{"compound": "CuCa₂N₂", "space_group": "I4/mmm", "method": "PBEsol", "resistivity times mean free path, ρλ (in the basal plane) [10⁻¹⁶ Ω m²]": 17.17, "resistivity times mean free path, ρλ (along c) [10⁻¹⁶ Ω m²]": 18.38, "Poisson's ratio (Hill average)": 0.275, "longitudinal speed of sound in a polycrystal [km/s]": 6.415, "transverse speed of sound in a polycrystal [km/s]": 3.574, "elastic Debye temperature [K]": 480.7}
{"compound": "Zn₃HgSeTe₂S", "space_group": "Pm", "method": "PET-OMat-S (machine-learned potential)", "bulk modulus [GPa]": 46}
{"compound": "Sr3Au2Mg2P4", "space_group": "P-3m1", "method": "r2SCAN+SOC", "volume [Å³/atom]": 23.1}
{"compound": "SrAg2Al", "space_group": "R-3m", "method": "HSE06", "density of states within about 0.2 eV of the Fermi level [states/eV per atom]": 0.422, "mean Fermi velocity [10⁵ m/s]": 8.208}
{"compound": "Ag2LaYSe4", "space_group": "P2/m", "method": "MGGAC", "remark": "doubtful", "hole mass (harmonic mean over directions) [m_e]": 0.583}
{"compound": "Ag₃Lu₂Ba", "space_group": "P4/mmm", "method": "PET-OMat-S (machine-learned potential)", "bulk modulus [GPa]": 46}
{"compound": "TaScBa₂O₆", "space_group": "P4/mmm", "method": "PBEsol", "mean electron mass [m_e]": 0.58}
{"compound": "MnPb2", "space_group": "I4/mcm", "system": "+1.5% shear strain between [110] and [001]", "method": "PBEsol", "net moment [μB/atom]": 0.00}
{"compound": "scheelite-type YVO4", "space_group": "I41/a", "method": "SG4", "lowest optical phonon at the zone centre (negative if imaginary) [cm⁻¹]": 147.5}
{"compound": "Ag₃AsSe₄", "space_group": "P4̄3m", "system": "-2.4% (111) biaxial strain", "method": "HSE06", "energy relative to the unstrained cell [meV/atom]": 6.199, "mean in-plane stress, positive in tension [GPa]": -1.561}
{"compound": "PbHgCu₂Te₄", "space_group": "I4̄2m", "method": "HSE06", "volume [Å³/atom]": 31.2}
{"compound": "Nb₄WTa", "space_group": "Cmmm", "method": "PBEsol", "elastic Debye temperature [K]": 260.8}
{"compound": "Zn₄CoMn", "space_group": "P4/mmm", "method": "r2SCAN", "remark": "doubtful", "volume [Å³/atom]": 13.4}
{"compound": "GaInTi₆N₂", "space_group": "Fm3̄m", "method": "HSE06", "volume [Å³/atom]": 14.0}
{"compound": "GaIn₃S₄Te₂", "space_group": "P1", "method": "PET-OMat-S (machine-learned potential)", "volume [Å³/atom]": 31.1}
{"compound": "NiPdCaP₂", "space_group": "I4̄m2", "method": "r2SCAN", "energy of formation [eV/atom]": -0.88}
{"compound": "CuLaP", "space_group": "P6₃/mmc", "method": "HSE06", "remark": "doubtful: the average over energy may be far from the value at the Fermi level itself, and can even change the other way", "density of states within about 0.2 eV of the Fermi level [states/eV per atom]": 0.617}
{"compound": "ScNbRu4", "space_group": "F-43m", "method": "PBEsol", "bulk modulus [GPa]": 244}
{"compound": "La₃Ge", "space_group": "I4/mmm", "method": "PBEsol", "energy of formation [eV/atom]": -0.39}
{"compound": "AgMo₇", "space_group": "P4/mmm", "method": "PBEsol", "remark": "without LO-TO splitting", "top optical phonon [cm-1]": 278}
{"compound": "TlRb₂I₃", "space_group": "Immm", "system": "-1.5% (001) biaxial strain", "method": "PBEsol", "remark": "without LO-TO splitting", "top optical phonon [cm-1]": 99}
{"compound": "NiY₂P", "space_group": "Amm2", "method": "PBEsol", "density of states within about 0.2 eV of the Fermi level [states/eV per atom]": 0.865, "mean Fermi velocity [10⁵ m/s]": 2.214, "shear modulus (Hill average) [GPa]": 55.89, "Young's modulus (Hill average) [GPa]": 140.4, "Drude plasma energy (mean over directions) [eV]": 2.693, "resistivity times mean free path, ρλ (mean over directions) [10⁻¹⁶ Ω m²]": 19.67}
{"compound": "Ga₆PAs₃Sb₂", "space_group": "P3m1", "method": "GAM", "computed band gap [eV]": 0.00}
{"compound": "Ga₂BP₃", "space_group": "Imm2", "method": "PBEsol", "energy of formation [eV/atom]": -0.29}